[DFT (r2SCAN)] rhombohedral ordered Sc0.5In0.5N (R-3m, #166), neutral scandium vacancy, relative to the pure elements, supercell of 28 atoms (remark: doubtful: it includes the strain energy of another functional's geometry): ΔE_f = 9.5 eV
[DFT (r2SCAN)] InGaSb2 (Pmn21), (100) surface, 6.7 Å film: ionization potential = 4.8 eV
[DFT-PBEsol] monoclinic ordered In0.6Al0.4As0.8Sb0.2 (Cm, #8): calculated minimum direct energy gap = 0.311 eV
[DFT-PBEsol] monoclinic ordered In0.25Al0.75P0.25As0.75 (Pm, #6): mass per unit volume = 3.999 g cm⁻³, average nearest-neighbor distance = 2.439 Å, cell parameter a = 5.715 Å, cell length b = 4.045 Å, c lattice constant = 8.109 Å, cell angle beta (conventional cell) = 90.11 deg
[DFT-PBEsol] Co2ZrSi2 (I4/mmm): density of electronic states g(E) within roughly 0.2 eV on either side of the Fermi level = 0.512 states/eV per atom
[DFT (r2SCAN)] tetragonal Au4IN (I-4m2, #119), (100) face, 10.8 Å thick film: surface energy = 0.5 J m⁻²
[DFT-PBE] tetragonal Ca2O6SnTi (I4/m, #87): volume = 12 Å³ per atom
[PBE+D3(BJ)] orthorhombic ordered WS1.5Se0.5 (Pmn21, #31), two-dimensional crystal, number of layers: 2 (remark: doubtful): E_vac − E_CBM = 3.5 eV
[PBE+D3(BJ)] trigonal ClHf4S5Se2 (P3m1, #156), dopant pair: middle: E_int of the pair (< 0 for attraction) = 0.001 eV
[DFT (LDA)] orthorhombic N8Sc5Y3 (Cmm2, #35), carbon at the nitrogen position (site 4 of 4), 6.25% C-doped: cell parameter a = 6.481 Å, cell length b = 9.230 Å, c lattice constant = 6.515 Å, ⟨d_NN⟩ (dopant site, 6-fold coordination) = 2.335 Å, change in cell volume per atom = 0.702 %
[DFT-PBEsol] Fe5Co3 (Im-3m): spin polarization near E_F = -38.58 %, largest local magnetic moment (spin contribution) = 2.696 μ_B
[MACE-MPA-0 (machine-learned potential)] cubic C3SiTa4 (Pm-3m, #221): ΔE_f = -0.2 eV/atom
[DFT (LDA)] FePd (R-3m), (11-20) surface, 8.0 Å film: workfunction = 4.6 eV
[DFT (r2SCAN)] tetragonal MoNW (I-4m2, #119): density of electronic states g(E) within roughly 0.2 eV on either side of the Fermi level = 0.601 states/eV per atom
[PET-OMAD-S (machine-learned potential)] Ga2TeS2 (P1): speed of sound (shear waves, polycrystal) = 1.953 km s⁻¹, Debye temperature from elastic constants = 219.9 K
[DFT-PBEsol] hexagonal AsBr3Cl2Mg4 (P-62m, #189), copper at the magnesium position (next to 2 As and 3 Br), 6.25% Cu-doped (remark: doubtful: the cell's symmetry or starting geometry may have kept it from a lower structure): largest local magnetic moment (spin contribution) = 0.249 μ_B